SevenNet-l3i5 (machine-learned potential) gives ordered Sn<sub>1.5</sub>Ge<sub>1.5</sub>P<sub>4</sub> [R3] a lowest optical phonon frequency at Γ (imaginary shown as negative) of 18.22 cm⁻¹. r2SCAN meta-GGA gives ZrWN2 [R-3m] a volume of 11.0 A^3/atom. PET-MAD-S 1.6 (machine-learned potential) predicts that Ti2VCN2 [Imm2] (remark: without LO-TO splitting) has an ω<sub>max</sub>(Γ) of 643 cm⁻¹. DFT-LDA gives ordered GaSe<sub>0.5</sub>S<sub>0.5</sub> [P-6m2] (remark: doubtful: it includes the strain energy of another functional's geometry) an E<sub>form</sub> of -0.62 eV per atom. DFT-LDA gives VReS2Te2 [P-6m2] (at 1 GPa) (remark: doubtful: the smearing may have much effect on the result) a magnetization M of 0.00 μB per atom. r2SCAN meta-GGA gives HfWC2 [R-3m] (-1.2% biaxial strain in the (11-20) plane) an ε<sub>⊥</sub> (normal to the (11-20) plane) of 0.726 %. DFT (PBEsol) gives Ga<sub>4</sub>AlBN<sub>6</sub> [Cm] a hole effective mass m<sub>h</sub>* harmonically averaged over directions of 0.566 m_0. DFT (PBE) gives ScNbO<sub>4</sub> (scandium niobate) [P2<sub>1</sub>] a volume of 11.2 A^3/atom. mBJ gives ordered Sn<sub>0.5</sub>Ge<sub>0.25</sub>Si<sub>0.25</sub>O<sub>2</sub> [C2/m] a theoretical bandgap of 2.69 eV. DFT (PBE) predicts that CoBN<sub>2</sub> [P-6m2] (remark: doubtful: it includes the strain energy of another functional's geometry) has an E<sub>form</sub> of 0.27 eV per atom. AM05 predicts that CsCl-type lithium auride [Pm-3m] ((111) in-plane biaxial strain of +1%) has an electronic density of states near the Fermi level (within about 0.2 eV) of 0.241 states/eV per atom, a ⟨v<sub>F</sub>⟩ of 11.31 10⁵ m/s, an elastic strain energy of 1.677 meV per atom and an average in-plane normal stress (+ tensile, − compressive) of 1.629 GPa. MACE-MPA-0 (machine-learned potential) predicts that Nb<sub>3</sub>MoRu<sub>5</sub>Co<sub>3</sub> [Pmm2] (uniaxial [001] strain of +2%) has an elastic strain energy of 2.696 meV per atom and a σ<sub>uniaxial</sub> (tensile > 0) of 3.112 GPa.